We ran HSE06 on r2SCAN geometries on an O atom (bonded to 2 In and 1 Zn; 3.01 Å from the defect) at an O vacancy (charge +2; the missing O was bonded to 1 In, 1 Ga and 1 Zn; nearest metals In at 1.8 Å, Zn at 2.1 Å, Ga at 2.5 Å, Zn at 2.8 Å and Zn at 3.1 Å) in a-InGaZnO4 (low density, 5.24 g/cc) (remark: such values missed their lab check; a learned potential made the glass; includes a lasting rearrangement of the glass) and found that its NQCC C_Q for ¹⁷O is 6.36 MHz.